r²SCAN gives the (10-11) surface of hexagonal Na3P (top layer Na, then 2 Na) an E_CBM − E_SS (lowest unoccupied surface state) of 0.25 eV and an azimuthally averaged tensile surface stress of 0.3 N/m.
r²SCAN+U predicts that the (111) surface of monoclinic Ca2BiFeO6 [#12] (top layer O, then O and O) has an E_CBM − E_SS (lowest unoccupied surface state) of 0.79 eV and an azimuthally averaged tensile surface stress of 0.7 N/m.
r²SCAN+U gives the (0001) surface of trigonal CoAs2O6 [#162] (top layer a half layer of Co, then 3 O) an E_CBM − E_SS (lowest unoccupied surface state) of 0.11 eV and an azimuthally averaged tensile surface stress of -2.5 N/m.
r²SCAN gives the (001) surface of orthorhombic Ba(OH)Br [#62] (top layer Br, then BaH) an E_CBM − E_SS (lowest unoccupied surface state) of 0.13 eV and an azimuthally averaged tensile surface stress of 0.1 N/m.
r²SCAN predicts that the (110) surface of CaGeN2 [I-42d] (ending in N over CaGe) has an E_CBM − E_SS (lowest unoccupied surface state) of 0.89 eV and an azimuthally averaged tensile surface stress of 0.9 N/m.
r²SCAN+U predicts that the (010) surface of triclinic CaVO3 [#2] (top layer O, then Ca) has an E_CBM − E_SS (lowest unoccupied surface state) of 0.18 eV and an azimuthally averaged tensile surface stress of 1.3 N/m.
r²SCAN predicts that the (101) surface of tetragonal Sr3Lu2O6 [#139] (top layer O, then Lu) has an E_CBM − E_SS (lowest unoccupied surface state) of 0.23 eV and an azimuthally averaged tensile surface stress of 0.6 N/m.
r²SCAN gives the (110) surface of orthorhombic perovskite BiInO3 [#33] (top layer a half layer of Bi, then a half layer of O, a half layer of Bi and 2 O) an E_CBM − E_SS (lowest unoccupied surface state) of 0.43 eV and an azimuthally averaged tensile surface stress of 1.2 N/m.